First-principles data

Crystal & Space group & System & Method & Remark & Result \\
\hline
GaCoCe(100) surface & C2/m & top layer Ga, then Ce & r2SCAN & - & change in distance of the outermost Ga atoms from the slab midplane on relaxation -0.15 Å \\
Al$_7$CuLa$_2$(100) surface & P4mm & top layer LaAl$_4$, then LaCuAl$_3$ and, on the other side, top layer LaCuAl$_3$, then LaAl$_4$ & r2SCAN & - & mean specific surface energy 1.12 J m⁻²; mean tensile surface stress averaged over in-plane directions 1.6 N/m \\
Hf$_2$Al$_2$Ca$_2$O$_9$ & Pbcn & H interstitial, growth conditions giving the lowest defect formation energy & r²SCAN with HSE06 band edges & further charges may be stable & E$_{form}$ at the VBM (q = +1) -2.24 eV; E$_{form}$ at the VBM (q = -1) 6.50 eV \\
Na$_3$SbO$_3$(310) surface & I-43m & top layer Na (out of NaO), then O (out of NaO), Sb, Na (out of NaSb), half a layer of Na$_2$O$_2$, O, Na (out of NaO), Na (out of NaO), O (out of NaO), O (out of NaO) and O, from the bulk band edges & HSE06 & - & valence band maximum below the vacuum level 4.71 eV \\